InCu2K3F9 in C2/m
functional: DFT-r2SCAN
Cu–F nearest-neighbor distance: 2.00 Å
In–F nearest-neighbor distance: 2.06 Å
K–F nearest-neighbor distance: 2.72 Å